According to r2SCAN meta-GGA, an O atom (bonded to 2 In and 1 Ga; 2.64 Å from the defect) at interstitial H (charge -1; as H on metal; nearest metals Ga at 1.8 Å, In at 1.9 Å, Ga at 2.7 Å, Zn at 3.0 Å and In at 3.1 Å) in amorphous InGaZnO4 (remark: such values missed their lab check; a learned potential made the glass; usually not the lowest form at this charge) has a C_Q(¹⁷O) of 4.21 MHz and a quadrupolar asymmetry parameter η_Q of 0.45.